DFT results

According to PBE, MnP-type palladium monogermanide [#62] has a ΔEf of -0.45 eV atom⁻¹.